G0W0@ωB97X-D3(BJ)//ωB97X-D3(BJ) predicts that gaseous IrF2(NH2) (name: amidodifluoroiridium) (remark: not checked against measurements) has an electron binding energy of occupied level 7, numbered downward from the highest with degenerate levels taken together of 15.3 eV, an electron binding energy of occupied level 8, numbered downward from the highest with degenerate levels taken together of 16.5 eV, an electron binding energy of occupied level 9, numbered downward from the highest with degenerate levels taken together of 17.1 eV, an electron binding energy of occupied level 10, numbered downward from the highest with degenerate levels taken together of 18.8 eV, an electron binding energy of occupied level 11, numbered downward from the highest with degenerate levels taken together of 28.3 eV and an electron binding energy of occupied level 12, numbered downward from the highest with degenerate levels taken together of 35.8 eV.
rev-vdW-DF2//r2SCAN+rVV10 predicts that the reaction O-InEt2* + H2O → O-InEt(OH)* + C2H6 (co-reactant's ligand exchange; following O-H* + InEt3 → O-InEt2* + C2H6; the grafted In is bonded to two O of the surface) on amorphous InGaZnO₄ with a surface OH density of 6.9 nm⁻² (1.16 nm² cell) (remark: r2SCAN+rVV10 missed its lab check on barriers; one patch of a glass that a learned potential made; other bonds change too; the barrier may be largely the molecule's release from another site) has a forward barrier from the adsorbed state of 1.34 eV, a TS energy relative to isolated reactants of 0.55 eV and a backward activation energy from the adsorbed product complex of 1.31 eV.
r2SCAN+rVV10 predicts that the reaction Si-C + CH3OH → Si-OCH3 + H-C of one molecule with one Si-C bond in organosilicate glass (SiCOH) with CH2 as a quarter of its bridges (modelled as Si32C16O48H32) (at one 1.88 Å bond picked as typical, with the attacked Si bonded to 2 O and 2 C, and the leaving C to 2 H and 2 Si at angles of 107°, 108° and 118° to the bond) (remark: this method missed its lab check on reaction energies; the glass is a bond-switching model) has a Gibbs energy of reaction ΔrG (25 °C, all partial pressures 1 bar) of 0.09 eV, a Gibbs energy of reaction ΔrG (400 °C, all partial pressures 1 bar) of 0.76 eV and a Gibbs energy of reaction ΔrG (900 °C, all partial pressures 1 bar) of 1.62 eV.
transition-state theory with Eckart tunneling on r2SCAN-D4//ωB97X-D3(BJ) gives the bimolecular gas-phase insertion step SiHCl + SiH₂Cl₂ → SiH₂ClSiHCl₂ (remark: the same calculation in ωB97M-V missed its lab check on rates; overstated, as the saddle lies below the reactants; may be far slower at low pressure) a log10 rate constant (cm3 molecule-1 s-1, 100 °C, high-P limit) of -11.3, a log10 rate constant (cm3 molecule-1 s-1, 200 °C, high-P limit) of -11.9, a log10 rate constant (cm3 molecule-1 s-1, 300 °C, high-P limit) of -12.3 and a log10 rate constant (cm3 molecule-1 s-1, 400 °C, high-P limit) of -12.6.
r2SCAN ΔSCF gives the nearest metal to an H on metal at an O vacancy holding one H (charge -1; with two electrons trapped on metals) in amorphous In-Zn-O with In:Zn = 2:1 (remark: not checked against measurements; a learned potential made the glass; most sites may ionize in a larger cell; some sites aren't minima in HSE06; some sites include a lasting rearrangement of the glass; most sites are probably less stable than at charge +1) a 1σ spread of the In 3d core-level binding-energy shift over 12 sites where that atom is In of 0.20 eV and a 1σ spread of the Zn 2p core-level binding-energy shift over 8 sites where that atom is Zn of 0.12 eV.
ωB97M-V/SMD//B3LYP-D4 with no outer waters gives the aqueous conversion of [Cd(C4H5O6)(H2O)6]⁺ (capped trigonal prismatic, singlet, ligand bound by 1 carboxyl O, protonated at alcohol O ×2 and carboxyl O) to [Cd(C4H5O6)(H2O)4]⁺ (octahedral, singlet, ligand bound by 2 carboxyl O, protonated at alcohol O ×2 and carboxyl O) (balanced by liquid water; ligand, in any protonation state: L-tartrate) (remark: not checked against measurements) a standard Gibbs energy change (ΔG°, 25 °C) of -14.5 kJ mol⁻¹.
DD-r2SCAN predicts that Be on Si's site next to Cl on C's site in 4H-SiC (P63mc) (on the hexagonal site of C and the quasi-cubic site of Si, net spin 0 μB at charge +1 and 1 μB at charge 0, in a metastable form at charge +1) (remark: such values missed their lab check) has a full width at half maximum of the emission band at 0 K for hole capture at charge 0 of 0.49 eV.
harmonic transition-state theory on optB88-vdW//rev-vdW-DF2 gives the reaction Ru(cymene)(tmm)* → Ru(CH2C(CH)CH2)(cymene)* + H* on Ru(0001) precovered with 7.5 CO per nm² (1.59 nm² cell, cymene: p-cymene, tmm: trimethylenemethane) (remark: the same calculation in rev-vdW-DF2 missed its lab check on clean surfaces' barriers; a lower path may have been missed; any barrier to entering the layer is left out; may be too fast, as any rise to the separated fragments isn't counted) a log10 of the reactive sticking probability at 300 °C, assuming no blocking by the layer of 0.0.
HSE06 (relaxed in HSE06) gives interstitial H in amorphous In-Sn-Zn oxide (In:Sn:Zn = 1:1:1) (150-atom sample no. 2) (remark: a learned potential made the glass; the activation energy is too high, to judge by measurements on In-Ga-Zn oxides) a long-range Em from the lowest-energy site in the +1 charge state of 1.50 eV.
RPBE on rescaled r2SCAN geometries predicts that Arᵢ diffusion in orthorhombic TiSi (Pnma) (remark: not checked against measurements; the small cell strains the interstitial, raising its energy; the small cell strains the saddle, raising its energy; the barrier for three-dimensional diffusion is at rougher settings; one hop wasn't confirmed by a DFT saddle, so a barrier may be higher) has a migration barrier for 3D diffusion without ZPE correction of 1.96 eV and an activation energy for three-dimensional migration including r2SCAN zero-point energy of 1.95 eV.
r2SCAN on HSE06 geometries predicts that the gallium–scandium complex (Ga(Zr)–Sc(Zr)) in m-ZrO₂ (charge -1, spin 1/2, about C1 symmetry, nucleus: Zr with 7 O at 2.05 to 2.29 Å, 4.75 Å from the atom with the most spin) (remark: this charge is never the stable one) has a CQ(⁹¹Zr) of -27.4 MHz and a ∫(ρ↑ − ρ↓) dV over the atom's Voronoi cell of 0.001 electrons.
RPBE predicts that a near-interface Ge dangling bond with three Ge back-bonds at GeO₂/Ge(001) (0.9 Å into the Ge from interface 1, total charge 0, reaction: Ge-F + H2O → Ge-OH + HF) (remark: one path at one site in one model; HSE06 and r2SCAN have different tops; not checked against measurements) has an energy of the activated complex (ref. charge-neutral passivated site alone and free H₂O) of 1.28 eV.